AgSb2As (P4mm, #99); DFT-r2SCAN; electric field gradient V_zz at Ag: -0.19 ×10²¹ V/m²; Ag quadrupolar asymmetry parameter η_Q: 0.00; electric field gradient V_zz at As: -0.94 ×10²¹ V/m²; As quadrupolar asymmetry parameter η_Q: 0.00; magnitude of the As quadrupole coupling constant: 7.05 MHz; highest zero-field quadrupole resonance frequency of the As nuclei: 3.52 MHz